{"compound": "Ge2SnSi3C6", "space_group": "P1", "method": "optB88-vdW", "remark": "doubtful: it includes the strain energy of another functional's geometry", "formation enthalpy [eV/atom]": 0.52}
{"compound": "Sn2TiHfSe8", "space_group": "P-1, #2", "method": "rVV10", "formation enthalpy [eV/atom]": -0.68}
{"compound": "MgAgPS2O2", "space_group": "C2, #5", "method": "DFT-HSE06", "formation enthalpy [eV/atom]": -1.42}
{"compound": "Pt6Co5", "space_group": "Immm, #71", "method": "r²SCAN+rVV10", "formation enthalpy [eV/atom]": -0.04}
{"compound": "Hf4Ir3RhPt4Zn4", "space_group": "P-43m", "method": "DFT-r2SCAN", "formation enthalpy [eV/atom]": -0.86}
{"compound": "Co6Ti2B", "space_group": "Fm-3m, #225", "method": "DFT-PBEsol", "formation enthalpy [eV/atom]": -0.43}
{"compound": "SnRhS", "space_group": "P21/c, #14", "method": "DFT-r2SCAN", "formation enthalpy [eV/atom]": -0.61}
{"compound": "Zr3W2C5", "space_group": "R-3m, #166", "method": "DFT-r2SCAN", "formation enthalpy [eV/atom]": -0.56}
{"compound": "HgZn2P6F6", "space_group": "C2/m, #12", "method": "r²SCAN+rVV10", "formation enthalpy [eV/atom]": -1.30}
{"compound": "K2CdTiO4", "space_group": "I-4", "method": "AM05", "formation enthalpy [eV/atom]": -2.14}
{"compound": "RuTi2C", "space_group": "P63/mmc, #194", "method": "RPA@r²SCAN", "remark": "doubtful: it includes the strain energy of another functional's geometry", "formation enthalpy [eV/atom]": -0.58}
{"compound": "TiSe3", "space_group": "Cmcm, #63", "method": "mBEEF", "remark": "doubtful: it includes the strain energy of another functional's geometry", "formation enthalpy [eV/atom]": -0.82}
{"compound": "InAu6O8", "space_group": "Fm-3m, #225", "method": "WC", "remark": "doubtful: it includes the strain energy of another functional's geometry", "formation enthalpy [eV/atom]": -0.18}
{"compound": "C3N", "space_group": "Cmmm, #65", "method": "rev-vdW-DF2", "formation enthalpy [eV/atom]": -0.02}
{"compound": "ZnSnO2", "space_group": "P21/m, #11", "method": "DFT (LDA)", "remark": "doubtful: it includes the strain energy of another functional's geometry", "formation enthalpy [eV/atom]": -1.45}
{"compound": "Pt6CrSb", "space_group": "P4/mmm, #123", "method": "MACE-MPA-0 (machine-learned potential)", "formation enthalpy [eV/atom]": -0.20}
{"compound": "ZnGdSi", "space_group": "P-6m2, #187", "method": "DFT-r2SCAN", "formation enthalpy [eV/atom]": -0.68}
{"compound": "AlIn2BP4", "space_group": "Amm2, #38", "method": "DFT-r2SCAN", "formation enthalpy [eV/atom]": -0.23}
{"compound": "AuPtRh2Mg4", "space_group": "R-3m, #166", "method": "DFT-PBEsol", "formation enthalpy [eV/atom]": -0.60}
{"compound": "CaSbAsO6", "space_group": "P312, #149", "method": "vdW-DF", "remark": "doubtful: it includes the strain energy of another functional's geometry", "formation enthalpy [eV/atom]": -1.73}
{"compound": "AlRhRu2", "space_group": "P4/mmm, #123", "method": "PET-OMat-S (machine-learned potential)", "formation enthalpy [eV/atom]": -0.11}
{"compound": "CuPt6Co4Fe", "space_group": "Pmm2, #25", "method": "DFT-PBEsol", "formation enthalpy [eV/atom]": -0.10}
{"compound": "ordered GeS0.5Se0.5", "space_group": "P4/mmm, #123", "method": "DFT-PBEsol", "formation enthalpy [eV/atom]": -0.26}
{"compound": "Sc6CuTeSe", "space_group": "P-62m", "method": "MACE-MPA-0 (machine-learned potential)", "formation enthalpy [eV/atom]": -0.67}
{"compound": "HgPbTe2", "space_group": "C2, #5", "method": "DFT-PBEsol", "formation enthalpy [eV/atom]": -0.18}
{"compound": "NbAlO4", "space_group": "P2/c, #13", "method": "DFT-r2SCAN", "formation enthalpy [eV/atom]": -3.14}
{"compound": "B2Al3P5", "space_group": "R3m, #160", "method": "DFT-r2SCAN", "formation enthalpy [eV/atom]": -0.36}
{"compound": "Ni2Co3", "space_group": "P4/mmm, #123", "method": "DFT-r2SCAN", "formation enthalpy [eV/atom]": -0.02}
{"compound": "AgCd2InS4", "space_group": "Cm", "method": "DFT (LDA)", "formation enthalpy [eV/atom]": -0.56}
{"compound": "VS3", "space_group": "P-1, #2", "method": "HSE06+D3(BJ)", "remark": "doubtful: it includes the strain energy of another functional's geometry", "formation enthalpy [eV/atom]": -0.95}
{"compound": "HfCoGa5", "space_group": "P4/mmm", "method": "DFT-HSE06", "formation enthalpy [eV/atom]": -0.32}
{"compound": "ordered P2Te0.25Se2.75", "space_group": "P1, #1", "method": "r²SCAN+D3(BJ)", "formation enthalpy [eV/atom]": -0.04}